First-principles data

- reaction chain-C6* → CCCCC* + C* on Ru/Si-terminated CsCl-type RuSi(110), chain-C6: a chain of bare carbon atoms: RPBE//rev-vdW-DF2 (remark: the surface itself rearranges; a much lower path may exist) activation barrier relative to the adsorbed reactant 2.06 eV